Simulation summary

1. orthorhombic Mo3NbTa4 (space group Pmmm, orthorhombic), neutral vacant Nb site, 32-atom simulation cell, with respect to the elemental phases: PBEsol formation energy E_f 3.15 eV
2. Ti3Ga (space group Pm-3n), Ge substituting for Ga, 1 in 8: PBEsol D(E) averaged from about 0.4 eV below to about 0.4 eV above EF 1.308 states/eV per atom
3. MnTe2 (space group Pa-3), (001) surface, 6.3 Å film: BLYP work function Φ 4.04 eV
4. tetragonal Ag2MgSnTe4 (space group I-4, tetragonal), substitutional Si on the Sn site, sublattice concentration 1/5: HSE06 energy of substitution 0.39 eV
5. orthorhombic LuPdSi (space group Fdd2, orthorhombic): PBEsol (remark: doubtful: it relaxed to a cell whose proportions differ from the given one's by over 8%) D(E) averaged from about 0.4 eV below to about 0.4 eV above EF 0.583 states/eV per atom
6. tetragonal NbScSi (space group I4/mmm, tetragonal): PBEsol (remark: without LO-TO splitting) top zone-centre optical mode 328 cm⁻¹
7. corundum-type In2S3: GW (G0W0 from r2SCAN) calculated largest spacing between adjacent energy levels near the Fermi level 1.371 eV, calculated electronic gap between occupied and empty levels 1.371 eV [experimental value: In2S3 (I41/amd): band gap = 2.1 eV]
8. CdP2 (space group Pna21), Fe substituting for Cd, 1 in 8: HSE06 energy of substitution 0.26 eV
9. Sr2CaCu2 (space group P4/mbm), neutral Ca vacancy, 30-atom cell: HSE06 D(E) averaged from about 0.4 eV below to about 0.4 eV above EF 0.541 states/eV per atom
10. rhombohedral CoIr2Zn(11-20) surface (space group R3m, rhombohedral), thickness t = 4.0 Å: PBEsol work function Φ 4.47 eV
11. tetragonal NiPtTiZn (space group I-4m2, tetragonal), neutral vacant Zn site, 32-atom simulation cell, with respect to the elemental phases: r²SCAN formation energy E_f 1.36 eV
12. orthorhombic Au2Rb2SeTe(010) surface (space group Amm2, orthorhombic), thickness t = 3.5 Å: PET-MAD-S 1.6 (machine-learned potential) (remark: doubtful: the cells may differ in a second way, such as a distortion that only some of them made, so their differences needn't come from the stated change) surface energy per unit area 0.20 J/m²
13. rhombohedral AlC2O6Rb (space group R-3, rhombohedral): r²SCAN cell parameter a 4.716 Å, unit-cell edge length c 18.98 Å
14. 3R-CaGe2(11-20) surface, thickness t = 3.9 Å: PBEsol D(E) averaged from about 0.2 eV below to about 0.2 eV above EF 0.411 states/eV per atom
15. NiCu8Ga6 (space group R-3), (10-11) surface, 11.0 Å film: r²SCAN surface energy per unit area 1.26 J/m²
16. Zr2TaS6, neutral Ta-on-Zr antisite in a sheet, 27-atom cell: r²SCAN (remark: doubtful: the cells may differ in a second way, such as a distortion that only some of them made, so their differences needn't come from the stated change) D(E) averaged from about 0.4 eV below to about 0.4 eV above EF 0.276 states/eV per atom
17. monoclinic CoC14N2H18O5 (space group Pm, monoclinic), substitutional F on the O site (site 1 of 5), sublattice concentration 1/5: LDA (remark: doubtful: the moment doesn't fit the electron count, so bands are partly filled on this k-mesh) net magnetic moment of the simulation cell (spin only) 2.124 μB, largest local spin magnetic moment μ_spin 2.199 μB
18. orthorhombic BiLi4Rb2Sb (space group Pmm2, orthorhombic), neutral vacant Rb site (site 2 of 2), supercell size: 32 atoms: WC (remark: doubtful) net magnetic moment of the simulation cell (spin only) 0.339 μB, largest local spin magnetic moment μ_spin 0.051 μB
19. MoSSe3W, neutral vacant Se site (site 1 of 3) in a sheet, supercell size: 36 atoms: HSE06 calculated largest spacing between adjacent energy levels near the Fermi level 1.556 eV, calculated electronic gap between occupied and empty levels 1.556 eV
20. monoclinic AuCaGaIn (space group C2/m, monoclinic): PBEsol elastic-constant Debye temperature TD 261.0 K
21. tetragonal CrMoTa4 (space group P4/mmm, tetragonal): PBEsol D(E) averaged from about 0.2 eV below to about 0.2 eV above EF 1.017 states/eV per atom, Voigt–Reuss–Hill shear modulus 55.30 GPa, isotropic Young's modulus in the Voigt–Reuss–Hill (VRH) scheme 153.4 GPa, stiffness matrix element C11 362.2 GPa, stiffness matrix element C12 156.6 GPa, stiffness matrix element C13 164.8 GPa
22. orthorhombic As3Cd2CsMg2 (space group Pmmm, orthorhombic), substitutional Ga on the Cd site, sublattice concentration 1/8: PBEsol (remark: doubtful) energy of substitution 0.31 eV
23. Hg5SeTe4 (space group I-4), (100) surface, 5.1 Å film: PBEsol E_vac − E_CBM 3.67 eV
24. Ag4Cu, film, in (0001) orientation,, ≈11-Å-thick layer, film plane {111} in the underlying cubic frame, outermost Ag exchanged for Au: r²SCAN D(E) averaged from about 0.2 eV below to about 0.2 eV above EF 0.276 states/eV per atom